Relaxed structures from a DFT study of a Si vacancy near the interface of Al2O3 on 4H-SiC(0001)

They can include metastable forms and reference structures, such as a clean host or a free molecule. Learned potentials proposed many of the starting structures, and made any amorphous part.

A periodic cell (Al50C75H4O81Si74, charge -1, net moment 3 μB), relaxed in r2SCAN:
284
Lattice="11.0974 0 0 -0.4268 11.0892 0 0.2194 0.2714 24.2736" pbc="T T T"
C 8.172 0.805 0.133
C 10.331 3.083 0.215
C 7.313 3.757 0.207
C 4.275 4.45 0.17
C 6.478 6.672 0.232
C 0.433 8.214 0.212
C 5.578 9.644 0.198
C 0.045 0.091 0.314
C 5.171 1.527 0.326
C 3.427 7.528 0.299
C 8.668 8.92 0.276
C 2.582 10.484 0.311
C 2.213 2.337 0.399
C 1.292 5.243 0.377
C 9.458 5.986 0.423
Si 6.483 0.287 0.834
Si 8.603 2.532 0.8
Si 5.609 3.282 0.849
Si 4.733 6.198 0.776
Si 6.881 8.417 0.817
Si 0.455 1.843 0.897
Si 7.726 5.459 0.904
Si 1.7 7.023 0.878
Si 3.922 9.223 0.935
Si 0.865 9.902 0.903
Si 8.98 10.688 0.886
Si 3.499 1.074 1.015
Si 2.637 4.061 1.01
Si 9.908 7.704 0.997
Si 10.705 4.745 1.052
C 6.473 0.332 2.746
C 8.612 2.544 2.711
C 5.601 3.295 2.736
C 4.727 6.235 2.708
C 6.893 8.46 2.744
C 0.492 1.8 2.788
C 7.73 5.487 2.782
C 1.748 6.975 2.782
C 9.875 7.713 2.848
C 3.894 9.226 2.812
C 0.904 9.928 2.791
C 8.991 10.672 2.792
C 3.493 1.052 2.864
C 2.619 4.024 2.853
C 10.723 4.75 2.879
Si 1.767 0.559 3.434
Si 9.856 1.315 3.411
Si 6.902 2.072 3.449
Si 8.996 4.246 3.426
Si 6.014 5.006 3.384
Si 3.043 5.758 3.422
Si 8.15 7.216 3.415
Si 5.175 7.948 3.378
Si 2.184 8.7 3.425
Si 10.279 9.45 3.433
Si 7.264 10.201 3.442
Si 3.93 2.795 3.452
Si 0.908 3.511 3.465
Si 0.057 6.484 3.466
Si 4.4 10.928 3.479
C 1.802 0.54 5.317
C 9.865 1.299 5.3
C 3.918 2.77 5.325
C 0.907 3.501 5.337
C 9.001 4.258 5.303
C 6.023 5.005 5.274
C 3.037 5.73 5.313
C 0.051 6.471 5.341
C 8.148 7.222 5.305
C 5.159 7.925 5.285
C 2.178 8.688 5.315
C 10.251 9.45 5.316
C 7.138 10.235 5.391
C 4.509 10.894 5.407
Si 3.538 1.037 5.94
Si 0.48 1.771 5.936
Si 8.47 2.52 5.874
Si 5.71 3.223 5.876
Si 2.629 3.99 5.938
Si 10.705 4.725 5.94
Si 7.721 5.48 5.915
Si 4.747 6.201 5.927
Si 1.759 6.955 5.947
Si 9.854 7.709 5.931
Si 6.848 8.429 5.94
Si 3.902 9.16 5.942
Si 0.891 9.919 5.935
Si 8.944 10.691 5.933
C 5.925 10.976 6.081
C 6.427 0.216 7.619
C 3.462 1.025 7.813
C 0.479 1.76 7.819
C 8.562 2.497 7.804
C 5.611 3.246 7.802
C 2.612 3.985 7.823
C 10.709 4.718 7.825
C 7.731 5.467 7.804
C 4.745 6.198 7.821
C 1.753 6.932 7.833
C 9.858 7.692 7.81
C 6.863 8.403 7.823
C 3.877 9.143 7.832
C 0.9 9.89 7.82
C 9 10.642 7.808
Si 8.11 0.764 8.368
Si 5.192 1.503 8.359
Si 2.19 2.259 8.44
Si 10.268 2.977 8.419
Si 7.308 3.748 8.437
Si 4.329 4.463 8.429
Si 9.432 5.967 8.441
Si 8.568 8.913 8.439
Si 2.605 10.394 8.449
Si 10.714 11.121 8.431
Si 1.323 5.202 8.454
Si 6.455 6.678 8.461
Si 3.459 7.42 8.46
Si 0.467 8.162 8.451
Si 5.586 9.626 8.451
C 8.092 0.755 10.289
C 5.187 1.514 10.255
C 10.266 2.967 10.315
C 4.322 4.465 10.335
C 9.452 5.983 10.318
C 8.565 8.916 10.319
C 10.717 11.101 10.317
C 2.195 2.261 10.355
C 7.32 3.779 10.365
C 1.324 5.186 10.362
C 6.461 6.677 10.354
C 3.45 7.418 10.362
C 0.477 8.147 10.351
C 5.577 9.631 10.365
C 2.602 10.403 10.356
Si 3.492 1.046 10.936
Si 0.469 1.745 10.899
Si 8.543 2.475 10.87
Si 5.621 3.239 10.895
Si 2.62 3.984 10.941
Si 10.686 4.706 10.937
Si 0.897 9.87 10.947
Si 8.98 10.641 10.887
Si 6.399 0.271 10.965
Si 7.785 5.515 11.034
Si 4.757 6.191 10.953
Si 1.744 6.899 10.967
Si 9.851 7.705 10.96
Si 6.867 8.399 10.998
Si 3.868 9.143 10.956
H 0.498 1.696 12.376
H 4.718 6.166 12.447
O 8.424 2.397 12.541
O 10.592 4.662 12.525
O 9.052 10.731 12.527
O 6.177 0.333 12.602
O 3.638 1.146 12.62
O 5.606 3.169 12.575
O 2.766 4.004 12.629
O 1.823 6.857 12.637
O 9.741 7.888 12.619
O 6.904 8.264 12.601
O 3.742 9.24 12.614
O 0.877 9.681 12.598
O 8.02 5.673 12.675
Al 4.014 2.902 13.542
Al 4.243 10.823 13.465
Al 9.343 4.136 13.645
Al 8.114 7.419 13.558
Al 9.547 1.061 13.721
Al 6.901 2.35 13.731
Al 2.006 8.489 13.667
Al 10.151 9.443 13.678
Al 2.544 5.427 13.916
O 10.303 2.637 14.13
O 10.463 11.132 14.395
O 7.952 1.026 14.601
O 5.13 1.949 14.629
O 7.728 3.767 14.577
O 8.691 8.908 14.616
O 2.709 10.151 14.594
O 3.932 4.399 14.72
O 2.872 7.092 14.727
O 0.463 8.776 14.772
O 2.015 1.685 14.869
Al 1.078 11.057 14.856
Al 0.689 2.811 15.04
O 1.258 4.56 14.956
O 9.753 5.245 15.045
O 5.149 10.459 15.129
O 7.61 6.82 15.239
Al 7.928 5.133 15.722
Al 6.678 11.183 15.776
Al 0.129 5.501 15.972
Al 3.814 9.624 16.058
Al 4.731 1.39 16.241
Al 8.139 8.387 16.219
Al 4.433 4.404 16.407
Al 2.831 7.172 16.484
O 10.95 2.402 16.63
O 0.964 6.901 16.622
Al 0.362 8.63 16.597
O 0.576 10.687 16.61
O 6.226 4.386 16.75
O 4.523 8.013 16.825
O 2.302 8.893 16.843
O 6.39 1.388 16.891
O 7.357 10.018 16.899
O 3.463 11.132 17.015
O 4.043 2.786 17.131
O 9.695 8.47 17.151
O 8.877 5.068 17.312
O 3.245 5.542 17.261
Al 0.226 0.953 17.556
O 0.337 4.717 17.634
Al 6.841 2.952 17.695
O 7.284 7.45 17.714
Al 10.031 3.579 17.751
Al 1.914 10.452 17.849
O 8.522 2.633 18.088
Al 5.621 7.788 18.206
O 1.838 1.107 18.374
Al 1.871 5.181 18.412
Al 8.637 6.48 18.358
O 9.647 11.235 18.537
Al 3.272 2.125 18.578
O 0.574 9.083 18.622
Al 7.117 10.32 18.685
O 5.537 9.49 18.891
Al 9.892 9.082 18.985
O 10.628 2.628 19.235
O 2.371 3.566 19.199
O 2.699 10.001 19.337
Al 9.143 1.47 19.405
O 6.152 3.471 19.357
O 9.819 7.243 19.415
O 7.362 0.82 19.548
O 4.596 1.198 19.474
O 5.353 6.473 19.518
O 8.178 9.305 19.614
O 1.692 6.451 19.674
Al 4.305 10.479 19.681
O 8.129 5.514 19.763
Al 1.775 8.44 19.842
Al 6.469 5.128 19.951
Al 1.008 2.848 20.119
Al 5.912 2.062 20.463
O 3.364 8.139 20.63
Al 9.435 6.298 20.926
O 10.194 9.713 20.947
O 1.515 1.378 21.052
Al 4.426 6.909 21.071
O 9.614 1.169 21.203
O 0.683 4.199 21.184
Al 1.512 5.831 21.428
Al 8.508 9.197 21.419
O 4.506 10.342 21.444
Al 11.152 0.269 21.502
O 1.358 9.131 21.524
O 4.42 2.569 21.604
O 3.425 5.48 21.594
O 11.03 6.87 21.727
O 8.28 7.404 21.708
O 7.208 2.353 21.788
O 6.449 5.162 21.784
O 5.73 7.898 21.855
O 9.259 4.705 22.009
O 7.261 10.376 21.972
Al 2.986 1.453 22.143
Al 3.017 9.352 22.064
Al 8.261 0.956 22.399
Al 7.665 3.972 22.524
Al -0.007 8.543 22.544
Al 5.746 9.616 22.509
Al 3.937 4.08 22.628
Al 6.884 6.803 22.581
Al 10.854 4.217 22.739
O 3.528 8.069 23.142
O 9.355 9.154 23.126
O 2.753 10.977 23.052
O 0.358 0.343 23.158
O 2.611 2.825 23.192
O 1.24 5.278 23.215
H 5.361 1.774 23.506
H 9.732 6.308 23.61

A periodic cell (Al50C75H4O81Si74, charge +1, net moment 1 μB), relaxed in r2SCAN:
284
Lattice="11.0974 0 0 -0.4268 11.0892 0 0.2194 0.2714 24.2736" pbc="T T T"
C 8.174 0.786 0.101
C 10.32 3.068 0.221
C 7.307 3.735 0.208
C 4.272 4.427 0.17
C 6.475 6.642 0.219
C 0.429 8.195 0.208
C 5.575 9.612 0.159
C 0.05 0.078 0.289
C 5.163 1.508 0.288
C 3.42 7.499 0.276
C 8.668 8.901 0.254
C 2.58 10.463 0.28
C 2.206 2.324 0.372
C 1.283 5.224 0.378
C 9.451 5.968 0.428
Si 6.476 0.254 0.756
Si 8.599 2.507 0.776
Si 5.599 3.257 0.825
Si 4.731 6.175 0.758
Si 6.881 8.389 0.774
Si 8.99 10.673 0.84
Si 0.452 1.828 0.878
Si 7.721 5.438 0.897
Si 1.694 7.005 0.866
Si 3.916 9.195 0.889
Si 0.864 9.884 0.88
Si 3.486 1.06 0.97
Si 2.63 4.043 0.995
Si 9.905 7.688 0.984
Si 10.695 4.728 1.051
C 6.463 0.286 2.66
C 8.594 2.508 2.718
C 5.597 3.252 2.739
C 4.729 6.209 2.706
C 6.895 8.431 2.703
C 9.012 10.66 2.746
C 3.474 1.045 2.819
C 0.49 1.791 2.779
C 2.612 4.013 2.845
C 7.723 5.464 2.79
C 1.743 6.96 2.781
C 9.871 7.699 2.842
C 3.887 9.194 2.771
C 0.905 9.915 2.778
C 10.707 4.73 2.887
Si 6.883 1.994 3.326
Si 5.178 7.933 3.346
Si 7.292 10.168 3.338
Si 1.762 0.546 3.411
Si 9.866 1.293 3.382
Si 3.908 2.777 3.422
Si 8.981 4.22 3.426
Si 6.012 4.974 3.379
Si 3.039 5.748 3.41
Si 8.146 7.203 3.4
Si 2.184 8.688 3.406
Si 10.283 9.436 3.412
Si 4.366 10.905 3.378
Si 0.904 3.501 3.455
Si 0.05 6.471 3.459
C 1.806 0.542 5.308
C 9.882 1.296 5.291
C 6.834 1.811 5.267
C 3.898 2.768 5.311
C 0.907 3.501 5.335
C 8.967 4.212 5.321
C 6.021 4.938 5.288
C 3.038 5.733 5.309
C 0.044 6.471 5.341
C 8.128 7.244 5.302
C 5.17 7.922 5.266
C 2.208 8.713 5.309
C 10.252 9.453 5.308
C 7.15 10.305 5.274
C 4.54 10.955 5.297
C 6.465 0.301 5.546
Si 3.547 1.033 5.911
Si 0.5 1.771 5.93
Si 8.542 2.455 5.912
Si 5.617 3.183 5.904
Si 2.617 4.002 5.932
Si 10.701 4.723 5.941
Si 7.709 5.486 5.918
Si 4.75 6.197 5.917
Si 1.769 6.969 5.941
Si 9.847 7.715 5.926
Si 6.834 8.5 5.904
Si 3.956 9.207 5.908
Si 0.896 9.922 5.927
Si 8.941 10.692 5.904
C 3.513 1.017 7.807
C 0.488 1.763 7.818
C 8.532 2.484 7.814
C 5.631 3.22 7.805
C 2.62 3.991 7.821
C 10.705 4.722 7.825
C 7.727 5.494 7.805
C 4.753 6.209 7.813
C 1.764 6.954 7.827
C 9.856 7.708 7.806
C 6.859 8.48 7.807
C 3.914 9.204 7.817
C 0.894 9.904 7.815
C 8.947 10.662 7.802
Si 10.278 2.983 8.439
Si 4.326 4.476 8.448
Si 9.435 5.985 8.447
Si 8.573 8.929 8.449
Si 10.705 11.134 8.44
Si 8.112 0.779 8.499
Si 5.178 1.537 8.495
Si 2.206 2.268 8.452
Si 7.31 3.78 8.463
Si 1.328 5.217 8.459
Si 6.449 6.714 8.463
Si 3.473 7.443 8.459
Si 0.468 8.173 8.454
Si 5.591 9.643 8.538
Si 2.601 10.406 8.459
C 5.175 1.544 10.334
C 10.262 2.978 10.319
C 4.327 4.481 10.341
C 9.453 5.998 10.317
C 6.462 6.706 10.347
C 0.478 8.156 10.346
C 8.568 8.935 10.325
C 10.715 11.111 10.321
C 8.104 0.778 10.364
C 2.198 2.271 10.358
C 7.315 3.798 10.377
C 1.327 5.198 10.363
C 3.454 7.44 10.355
C 5.579 9.652 10.403
C 2.602 10.416 10.361
Si 0.469 1.756 10.909
Si 8.547 2.512 10.918
Si 10.686 4.724 10.945
Si 8.995 10.646 10.93
Si 6.399 0.29 11.032
Si 3.472 1.051 10.98
Si 5.62 3.274 10.955
Si 2.621 3.997 10.96
Si 7.786 5.543 11.044
Si 4.761 6.217 10.957
Si 1.746 6.913 10.974
Si 9.856 7.716 10.972
Si 6.881 8.414 11.021
Si 3.857 9.158 10.982
Si 0.896 9.872 10.96
H 0.505 1.713 12.382
H 4.731 6.19 12.447
O 10.577 4.668 12.526
O 6.172 0.335 12.647
O 3.621 1.139 12.647
O 8.418 2.446 12.57
O 5.593 3.191 12.618
O 2.765 4.012 12.637
O 1.831 6.869 12.634
O 9.746 7.898 12.622
O 6.91 8.287 12.614
O 3.748 9.25 12.628
O 0.881 9.675 12.6
O 9.063 10.742 12.557
O 8 5.706 12.672
Al 4.237 10.822 13.513
Al 3.975 2.888 13.599
Al 8.119 7.435 13.579
Al 9.355 4.13 13.675
Al 1.997 8.484 13.697
Al 10.181 9.438 13.711
Al 9.569 1.055 13.771
Al 6.899 2.376 13.783
Al 2.549 5.434 13.943
O 10.325 2.637 14.131
O 10.509 11.139 14.397
O 7.962 1.037 14.616
O 5.13 1.939 14.648
O 7.737 3.784 14.599
O 8.703 8.92 14.624
O 2.712 10.165 14.606
O 3.926 4.399 14.739
O 2.874 7.097 14.733
O 2.06 1.741 14.847
O 0.466 8.745 14.783
Al 1.117 11.112 14.883
O 1.254 4.581 14.959
O 9.758 5.258 15.049
Al 0.705 2.836 15.054
O 5.161 10.446 15.143
O 7.613 6.833 15.244
Al 7.928 5.151 15.743
Al 6.686 11.182 15.788
Al 0.128 5.518 15.988
Al 3.832 9.621 16.083
Al 8.146 8.394 16.232
Al 4.745 1.398 16.272
Al 4.444 4.416 16.427
Al 2.842 7.176 16.496
O 10.964 2.404 16.623
O 0.981 6.902 16.646
Al 0.375 8.628 16.615
O 0.597 10.713 16.611
O 6.239 4.397 16.756
O 4.532 8.008 16.828
O 2.313 8.9 16.849
O 6.407 1.392 16.897
O 7.37 10.019 16.904
O 3.476 11.134 17.026
O 4.058 2.797 17.147
O 9.705 8.468 17.153
O 8.89 5.076 17.318
O 3.255 5.548 17.27
Al 0.237 0.971 17.578
O 0.345 4.715 17.636
Al 6.856 2.959 17.697
Al 10.04 3.58 17.749
O 7.293 7.449 17.718
Al 1.921 10.464 17.858
O 8.536 2.633 18.086
Al 5.629 7.782 18.209
O 1.854 1.123 18.379
Al 1.876 5.186 18.414
Al 8.648 6.487 18.366
O 9.66 11.223 18.539
Al 3.285 2.139 18.593
O 0.581 9.084 18.61
Al 7.12 10.316 18.688
O 5.541 9.487 18.886
Al 9.9 9.089 18.98
O 10.648 2.606 19.214
O 2.382 3.578 19.209
Al 9.152 1.464 19.395
O 6.163 3.465 19.354
O 9.828 7.248 19.425
O 2.69 10.014 19.353
O 4.606 1.195 19.472
O 5.358 6.46 19.512
O 7.373 0.817 19.552
O 8.184 9.299 19.611
O 1.689 6.451 19.681
Al 4.306 10.476 19.671
O 8.137 5.512 19.767
Al 1.78 8.429 19.828
Al 6.476 5.12 19.942
Al 1.017 2.843 20.11
Al 5.924 2.051 20.45
O 3.383 8.139 20.598
Al 9.436 6.289 20.924
O 10.206 9.706 20.942
O 1.522 1.37 21.037
Al 4.422 6.893 21.053
O 9.627 1.17 21.193
O 0.675 4.186 21.183
Al 1.505 5.819 21.426
Al 8.52 9.185 21.404
O 4.513 10.335 21.434
Al 11.162 0.265 21.483
O 1.366 9.094 21.517
O 4.423 2.56 21.597
O 3.419 5.474 21.597
O 11.024 6.845 21.74
O 8.283 7.397 21.714
O 7.208 2.342 21.785
O 6.443 5.145 21.78
O 5.726 7.879 21.849
O 9.251 4.691 22.017
Al 3.026 9.332 22.036
O 7.274 10.362 21.959
Al 2.988 1.441 22.12
Al 8.267 0.946 22.363
Al 7.659 3.958 22.512
Al -0.003 8.523 22.526
Al 5.757 9.599 22.47
Al 3.937 4.067 22.607
Al 6.882 6.784 22.563
Al 10.845 4.201 22.731
O 2.753 10.959 23.032
O 0.391 0.354 23.139
O 3.509 8.035 23.122
O 9.37 9.149 23.114
O 2.603 2.818 23.172
O 1.229 5.254 23.222
H 5.343 1.786 23.468
H 9.724 6.285 23.614

A periodic cell (Al50C75H4O81Si74, charge +1, net moment 1 μB), relaxed in r2SCAN:
284
Lattice="11.0974 0 0 -0.4268 11.0892 0 0.2194 0.2714 24.2736" pbc="T T T"
C 8.172 0.805 0.133
C 10.329 3.085 0.224
C 7.314 3.759 0.206
C 4.28 4.448 0.18
C 6.479 6.674 0.228
C 0.432 8.215 0.205
C 5.579 9.647 0.207
C 0.044 0.093 0.31
C 5.17 1.526 0.332
C 3.429 7.533 0.303
C 8.666 8.92 0.276
C 2.582 10.485 0.303
C 2.215 2.338 0.393
C 1.294 5.243 0.374
C 9.46 5.988 0.422
Si 6.484 0.284 0.811
Si 8.606 2.532 0.769
Si 5.609 3.283 0.825
Si 4.736 6.204 0.768
Si 6.884 8.418 0.811
Si 0.457 1.841 0.886
Si 7.73 5.467 0.891
Si 1.699 7.026 0.866
Si 3.918 9.227 0.932
Si 0.865 9.9 0.89
Si 8.983 10.684 0.877
Si 3.493 1.071 1.008
Si 2.636 4.061 1.002
Si 10.707 4.751 1.045
Si 9.911 7.708 0.987
C 8.612 2.548 2.728
C 4.73 6.236 2.709
C 6.892 8.466 2.744
C 6.472 0.342 2.772
C 0.489 1.802 2.785
C 5.602 3.295 2.756
C 7.731 5.493 2.781
C 1.751 6.976 2.778
C 9.876 7.715 2.845
C 3.895 9.229 2.814
C 0.903 9.928 2.785
C 8.991 10.672 2.791
C 3.488 1.05 2.863
C 2.62 4.025 2.851
C 10.724 4.752 2.878
Si 6.907 2.084 3.304
Si 1.759 0.554 3.425
Si 9.865 1.304 3.392
Si 3.913 2.788 3.433
Si 9.003 4.269 3.418
Si 6.019 5.027 3.377
Si 3.043 5.763 3.415
Si 8.154 7.227 3.41
Si 5.175 7.952 3.375
Si 2.182 8.7 3.421
Si 10.283 9.449 3.426
Si 7.271 10.194 3.446
Si 0.91 3.512 3.455
Si 0.06 6.491 3.46
Si 4.384 10.921 3.483
C 1.786 0.544 5.311
C 9.822 1.307 5.288
C 3.953 2.753 5.312
C 0.918 3.499 5.33
C 9.004 4.273 5.301
C 6.035 5.01 5.274
C 3.041 5.73 5.309
C 0.052 6.478 5.335
C 8.148 7.234 5.301
C 5.162 7.926 5.283
C 2.176 8.691 5.312
C 10.248 9.459 5.311
C 7.131 10.241 5.391
C 4.503 10.889 5.407
Si 3.528 1.02 5.949
Si 0.482 1.776 5.939
Si 8.579 2.572 5.905
Si 5.633 3.312 5.908
Si 2.632 4 5.94
Si 10.731 4.745 5.946
Si 7.731 5.513 5.929
Si 4.738 6.22 5.935
Si 9.856 7.718 5.935
Si 6.845 8.434 5.947
Si 3.898 9.154 5.949
Si 0.887 9.916 5.94
Si 8.934 10.677 5.942
Si 1.76 6.96 5.951
C 5.916 10.976 6.091
C 6.42 0.207 7.622
C 3.457 1.021 7.809
C 0.472 1.758 7.811
C 8.535 2.496 7.774
C 5.633 3.231 7.773
C 2.616 3.979 7.815
C 10.71 4.718 7.819
C 7.733 5.473 7.804
C 4.746 6.196 7.817
C 1.752 6.93 7.83
C 9.859 7.694 7.807
C 6.862 8.403 7.821
C 3.875 9.139 7.83
C 0.897 9.889 7.817
C 8.997 10.642 7.806
Si 8.101 0.747 8.376
Si 5.186 1.484 8.366
Si 2.187 2.255 8.446
Si 10.275 2.981 8.419
Si 4.324 4.469 8.431
Si 9.436 5.975 8.448
Si 8.567 8.911 8.448
Si 10.712 11.115 8.438
Si 7.311 3.766 8.454
Si 1.326 5.204 8.46
Si 6.454 6.684 8.47
Si 3.455 7.419 8.469
Si 0.467 8.16 8.458
Si 5.581 9.616 8.461
Si 2.601 10.386 8.457
C 5.183 1.514 10.248
C 8.089 0.755 10.282
C 2.19 2.257 10.348
C 10.252 2.962 10.296
C 4.326 4.454 10.321
C 9.451 5.983 10.314
C 0.476 8.143 10.348
C 8.564 8.916 10.319
C 10.716 11.098 10.316
C 7.316 3.777 10.358
C 1.323 5.181 10.358
C 6.459 6.676 10.351
C 3.449 7.412 10.362
C 5.575 9.627 10.361
C 2.601 10.398 10.354
Si 3.487 1.04 10.94
Si 0.463 1.742 10.897
Si 8.536 2.472 10.88
Si 5.618 3.231 10.906
Si 2.618 3.978 10.944
Si 10.681 4.704 10.934
Si 8.979 10.64 10.896
Si 6.395 0.266 10.966
Si 7.783 5.519 11.04
Si 4.758 6.186 10.953
Si 1.742 6.896 10.974
Si 9.851 7.705 10.968
Si 6.866 8.399 11.004
Si 3.868 9.139 10.964
Si 0.897 9.864 10.954
H 0.483 1.717 12.371
H 4.723 6.142 12.443
O 8.418 2.402 12.537
O 10.582 4.643 12.515
O 9.048 10.736 12.527
O 6.173 0.325 12.593
O 3.635 1.139 12.613
O 5.599 3.164 12.574
O 2.769 4.002 12.621
O 1.821 6.851 12.635
O 9.74 7.885 12.619
O 6.9 8.265 12.601
O 3.748 9.236 12.614
O 0.879 9.669 12.596
O 8.01 5.68 12.669
Al 4.247 10.816 13.475
Al 3.996 2.887 13.559
Al 8.11 7.423 13.567
Al 9.554 1.048 13.738
Al 6.9 2.353 13.745
Al 9.35 4.125 13.66
Al 2.001 8.479 13.682
Al 10.165 9.43 13.693
Al 2.547 5.423 13.927
O 10.309 2.627 14.128
O 10.485 11.126 14.384
O 7.953 1.023 14.598
O 5.133 1.937 14.625
O 7.732 3.768 14.575
O 8.691 8.912 14.614
O 2.71 10.152 14.591
O 3.931 4.391 14.718
O 2.874 7.089 14.725
O 2.036 1.708 14.844
O 0.462 8.749 14.772
Al 1.098 11.08 14.861
Al 0.695 2.816 15.043
O 1.256 4.563 14.951
O 9.756 5.243 15.045
O 5.155 10.451 15.126
O 7.612 6.821 15.239
Al 7.925 5.133 15.727
Al 6.683 11.176 15.775
Al 0.131 5.504 15.975
Al 3.822 9.621 16.061
Al 4.74 1.388 16.244
Al 8.143 8.387 16.221
Al 4.44 4.405 16.406
Al 2.84 7.171 16.485
O 10.96 2.396 16.627
O 0.975 6.895 16.635
Al 0.372 8.623 16.599
O 0.589 10.695 16.604
O 6.235 4.387 16.744
O 4.53 8.013 16.821
O 2.306 8.893 16.84
O 6.399 1.384 16.89
O 7.364 10.017 16.902
O 3.47 11.131 17.016
O 4.052 2.787 17.128
O 9.703 8.47 17.147
O 8.879 5.063 17.314
O 3.255 5.541 17.258
Al 0.234 0.952 17.561
O 0.34 4.71 17.631
Al 6.852 2.952 17.685
Al 10.036 3.573 17.746
O 7.294 7.449 17.716
Al 1.921 10.452 17.849
O 8.53 2.622 18.082
Al 5.63 7.788 18.197
O 1.845 1.108 18.381
Al 1.874 5.182 18.401
Al 8.646 6.477 18.356
O 9.659 11.225 18.545
Al 3.279 2.129 18.573
O 0.577 9.087 18.62
Al 7.118 10.32 18.685
O 5.543 9.486 18.895
Al 9.893 9.085 18.969
O 10.634 2.622 19.233
O 2.38 3.57 19.199
O 2.707 9.993 19.337
Al 9.152 1.467 19.4
O 6.166 3.467 19.352
O 9.823 7.249 19.415
O 4.598 1.199 19.477
O 5.361 6.469 19.511
O 7.364 0.821 19.561
O 8.185 9.313 19.617
O 1.697 6.448 19.673
Al 4.309 10.482 19.672
O 8.139 5.514 19.769
Al 1.779 8.438 19.835
Al 6.477 5.124 19.938
Al 1.017 2.843 20.108
Al 5.931 2.051 20.445
O 3.361 8.132 20.64
Al 9.44 6.301 20.918
Al 4.433 6.901 21.046
O 10.199 9.7 20.972
O 1.522 1.377 21.055
O 9.621 1.164 21.203
O 0.691 4.189 21.186
Al 1.516 5.827 21.417
Al 8.505 9.196 21.413
O 4.505 10.345 21.442
Al 11.161 0.266 21.496
O 1.363 9.137 21.523
O 4.435 2.567 21.61
O 3.432 5.485 21.607
O 11.034 6.863 21.731
O 8.287 7.404 21.715
O 7.212 2.35 21.796
O 6.448 5.159 21.783
O 5.727 7.894 21.856
O 9.261 4.702 22.018
O 7.259 10.37 21.983
Al 2.999 1.453 22.127
Al 3.02 9.352 22.052
Al 8.264 0.95 22.38
Al 7.666 3.972 22.506
Al -0.014 8.55 22.517
Al 5.739 9.611 22.501
Al 3.949 4.076 22.613
Al 6.885 6.801 22.567
Al 10.856 4.213 22.727
O 9.349 9.155 23.135
O 2.759 10.981 23.057
O 0.354 0.355 23.158
O 2.624 2.821 23.194
O 1.239 5.267 23.22
O 3.545 8.099 23.158
H 5.356 1.776 23.511
H 9.737 6.31 23.609
